First-principles data

With rSCAN, we obtain for Sc2O2S [P63/mmc] (+0.5% uniaxial strain along [1-100]) a conduction-band effective mass of 0.79 m0.